DFT results

CuZr2 in I4/mcm, #140 | DFT-PBEsol | logarithmic average phonon frequency ω_log 11.0 meV | λ_L (clean limit) 85 nm | intrinsic coherence length ξ_0 7 nm | superconducting gap anisotropy on the Fermi surface 34 % | product λ⟨ω²⟩ of EPC constant and mean square phonon frequency 284 meV²
TaSrN2 in P6_3/mmc, #194 | DFT-PBEsol | logarithmic average phonon frequency ω_log 23.9 meV | λ_L (clean limit) 52 nm | intrinsic coherence length ξ_0 50 nm | superconducting gap anisotropy on the Fermi surface 20 % | product λ⟨ω²⟩ of EPC constant and mean square phonon frequency 1121 meV²
Cu2Ti2SiP in Pmc2_1, #26 | DFT-PBEsol | logarithmic average phonon frequency ω_log 25.6 meV | product λ⟨ω²⟩ of EPC constant and mean square phonon frequency 242 meV²
Rh3LaB2 in P6/mmm, #191 | DFT-PBEsol | logarithmic average phonon frequency ω_log 15.8 meV | λ_L (clean limit) 51 nm | intrinsic coherence length ξ_0 79 nm | superconducting gap anisotropy on the Fermi surface 79 % | product λ⟨ω²⟩ of EPC constant and mean square phonon frequency 526 meV²
YScB4 in P6/mmm | DFT-PBEsol | logarithmic average phonon frequency ω_log 45.4 meV | λ_L (clean limit) 43 nm | intrinsic coherence length ξ_0 2779 nm | product λ⟨ω²⟩ of EPC constant and mean square phonon frequency 1056 meV²
ThLa4 in I4/m, #87 | DFT-PBEsol | logarithmic average phonon frequency ω_log 7.1 meV | λ_L (clean limit) 66 nm | intrinsic coherence length ξ_0 16 nm | superconducting gap anisotropy on the Fermi surface 10 % | product λ⟨ω²⟩ of EPC constant and mean square phonon frequency 101 meV²
PbInRh3Se2 in R-3m, #166 | DFT-PBEsol | logarithmic average phonon frequency ω_log 10.5 meV | product λ⟨ω²⟩ of EPC constant and mean square phonon frequency 61 meV²
AcPd in Cmcm | DFT-PBEsol | logarithmic average phonon frequency ω_log 7.6 meV | product λ⟨ω²⟩ of EPC constant and mean square phonon frequency 25 meV²
β-PbLi | DFT-PBEsol | logarithmic average phonon frequency ω_log 6.2 meV | λ_L (clean limit) 28 nm | intrinsic coherence length ξ_0 423 nm | superconducting gap anisotropy on the Fermi surface 34 % | product λ⟨ω²⟩ of EPC constant and mean square phonon frequency 106 meV²
TiSeS in P-3m1, #164 | DFT-PBEsol | logarithmic average phonon frequency ω_log 15.2 meV | λ_L (clean limit) 101 nm | intrinsic coherence length ξ_0 555 nm | superconducting gap anisotropy on the Fermi surface 84 % | product λ⟨ω²⟩ of EPC constant and mean square phonon frequency 160 meV²
PbAu2Th in Fm-3m, #225 | DFT-PBEsol | logarithmic average phonon frequency ω_log 5.7 meV | λ_L (clean limit) 45 nm | intrinsic coherence length ξ_0 6436 nm | product λ⟨ω²⟩ of EPC constant and mean square phonon frequency 22 meV²
Sn2Hg2SrNa in P-6m2, #187 | DFT-PBEsol | logarithmic average phonon frequency ω_log 4.9 meV | λ_L (clean limit) 64 nm | intrinsic coherence length ξ_0 190 nm | superconducting gap anisotropy on the Fermi surface 104 % | product λ⟨ω²⟩ of EPC constant and mean square phonon frequency 49 meV²